Cu8Ni4Fe3AlS16 [P-4]
functional: DFT (r2SCAN)
volume: 18 Å³/atom